Computed values

| Compound | Space group | Case | Functional | Remark | Result | measured |
|---|---|---|---|---|---|---|
| MgZn4Se5 | R3m | - | DFT-PBEsol | - | direction-averaged hole mass mh (harmonic mean) 0.263 m_e | - |
| GeSi5 | Pm | +1.2% [010]/[001] shear strain | GFN1-xTB (tight binding) | doubtful: the gap is so narrow that the bands may be inverted | direction-averaged hole mass mh (harmonic mean) 0.308 m_e | - |
| GaB4P5 | Cm | - | LAK | doubtful | direction-averaged hole mass mh (harmonic mean) 0.314 m_e | - |
| CsAgF2 | P4/mmm | - | PBE+D3 | - | direction-averaged hole mass mh (harmonic mean) 1.855 m_e; Voigt–Reuss–Hill shear modulus 11.57 GPa; Young's modulus E in the Hill approximation 31.12 GPa; C11 49.43 GPa; C12 32.57 GPa | - |
| Al4P2AsSb | Pmm2 | - | DFT-PBEsol | - | direction-averaged hole mass mh (harmonic mean) 0.360 m_e; Voigt–Reuss–Hill shear modulus 38.90 GPa; Young's modulus E in the Hill approximation 99.10 GPa; polycrystalline Poisson's ratio ν (Hill average) 0.274; Vickers hardness HV from an empirical formula 5.874 GPa | - |
| Ga3AlAs4 | Amm2 | - | DFT-r2SCAN | - | direction-averaged hole mass mh (harmonic mean) 0.122 m_e | - |
| HfTi3O8 | Immm | +3.6% biaxial strain in the (001) plane, other dimensions held | GFN1-xTB (tight binding) | - | direction-averaged hole mass mh (harmonic mean) 0.833 m_e; energy relative to the unstrained structure 27.13 meV atom⁻¹; avg. in-plane stress (+ = tension) 11.19 GPa | - |
| Cs4SnS4 | P-43m | - | PW91 | doubtful | direction-averaged hole mass mh (harmonic mean) 3.687 m_e | - |
| GeSi5C6 | P3m1 | ε_[11-20] = +1.5%, uniaxial | GFN1-xTB (tight binding) | - | direction-averaged hole mass mh (harmonic mean) 0.911 m_e; energy relative to the unstrained structure 2.687 meV atom⁻¹; tension-positive uniaxial stress 5.002 GPa | - |
| SnGeSi4N8 | Pm | - | GFN1-xTB (tight binding) | doubtful | direction-averaged hole mass mh (harmonic mean) 2.124 m_e | - |
| La2PbS4 | I-42d | ε_[110] = +3%, uniaxial | DFT-PBE | - | direction-averaged hole mass mh (harmonic mean) 0.753 m_e; energy relative to the unstrained structure 2.361 meV atom⁻¹; tension-positive uniaxial stress 0.888 GPa | - |
| SnZnSe2 | R3m | - | DFT (LDA) | - | direction-averaged hole mass mh (harmonic mean) 0.390 m_e | - |
| WTeMo2O12 | I4mm | +1% biaxial strain in the (001) plane | DFT-PBE | doubtful | direction-averaged hole mass mh (harmonic mean) 1.627 m_e | - |
| wurtzite BP | - | +1% biaxial strain in (0001), no Poisson relaxation | GFN1-xTB (tight binding) | - | direction-averaged hole mass mh (harmonic mean) 0.285 m_e; energy relative to the unstrained structure 3.186 meV atom⁻¹; avg. in-plane stress (+ = tension) 4.171 GPa | - |
| Ba2TiSi2O8 | P4bm | +4.5% biaxial strain in (001), no Poisson relaxation | DFT-r2SCAN | - | direction-averaged hole mass mh (harmonic mean) 2.986 m_e; energy relative to the unstrained structure 47.59 meV atom⁻¹; avg. in-plane stress (+ = tension) 10.93 GPa | - |
| β-InSe | P63/mmc | -4.5% biaxial strain in the (0001) plane | PBE+D3 | - | direction-averaged hole mass mh (harmonic mean) 0.279 m_e; energy relative to the unstrained structure 32.00 meV atom⁻¹; avg. in-plane stress (+ = tension) -4.011 GPa | unstrained InSe (hexagonal): hole mass = 0.5 m_e (in the basal plane) |
| rutile GeO2 | P4_2/mnm | +2% biaxial strain in (100), no Poisson relaxation | DFT-r2SCAN | - | direction-averaged hole mass mh (harmonic mean) 1.357 m_e; energy relative to the unstrained structure 13.38 meV atom⁻¹; avg. in-plane stress (+ = tension) 11.67 GPa | - |
| Mg3InGaO6 | R3m | - | mBJ | doubtful | direction-averaged hole mass mh (harmonic mean) 2.671 m_e | - |
| Ca3P4 | Fdd2 | - | DFT-PBE | - | direction-averaged hole mass mh (harmonic mean) 1.306 m_e; Voigt–Reuss–Hill shear modulus 30.86 GPa; Young's modulus E in the Hill approximation 76.47 GPa; polycrystalline Poisson's ratio ν (Hill average) 0.239; longitudinal sound speed in the polycrystalline material 5.939 km/s | - |
| LiNbO3 | C2/m | - | DFT-PBEsol | - | direction-averaged hole mass mh (harmonic mean) 1.484 m_e | - |
| CdZn3S3Se | P3m1 | - | vdW-DF | - | direction-averaged hole mass mh (harmonic mean) 0.350 m_e; Voigt–Reuss–Hill shear modulus 22.73 GPa; Young's modulus E in the Hill approximation 58.85 GPa; C11 76.92 GPa; C12 33.06 GPa | - |
| Cd3Zn3S5Se | Cm | +0.5% equibiaxial strain in (001) | DFT-PBEsol | - | direction-averaged hole mass mh (harmonic mean) 0.326 m_e; energy relative to the unstrained structure 0.291 meV atom⁻¹; avg. in-plane stress (+ = tension) 0.522 GPa | - |
| GeHfO3 | Amm2 | - | DFT-PBEsol | - | direction-averaged hole mass mh (harmonic mean) 0.749 m_e | - |
| Al2SeS | R3m | same cell size and shape as Ga2SeS | r2SCAN+D3(BJ) | - | direction-averaged hole mass mh (harmonic mean) 0.527 m_e | - |
| 2H-WSSe | - | - | TPSS | - | direction-averaged hole mass mh (harmonic mean) 0.705 m_e | - |
| Ca5ZnO6 | P-6m2 | -1.5% equibiaxial strain in (0001) | PBE+D3 | - | direction-averaged hole mass mh (harmonic mean) 3.920 m_e | - |
| Ga2AlPAs2 | P3m1 | - | DFT-r2SCAN | - | direction-averaged hole mass mh (harmonic mean) 0.182 m_e | - |
| Pb2ZrSiO6 | Amm2 | - | DFT-PBE | - | direction-averaged hole mass mh (harmonic mean) 0.522 m_e | - |
| KBe2BO3F2 | R32 | ε_[11-20] = -1.6%, uniaxial | DFT-PBEsol | doubtful | direction-averaged hole mass mh (harmonic mean) 2.262 m_e | - |
| K2SeBr6 | Fm-3m | +1% biaxial strain in the (001) plane | DFT-PBEsol | doubtful | direction-averaged hole mass mh (harmonic mean) 0.955 m_e | - |
| GeBiSb3S7 | P3m1 | - | DFT-r2SCAN | - | direction-averaged hole mass mh (harmonic mean) 0.380 m_e | - |
| Mg5Zn2O7 | R-3m | -1.5% uniaxial strain along [11-20] | optB88-vdW | - | direction-averaged hole mass mh (harmonic mean) 1.125 m_e | - |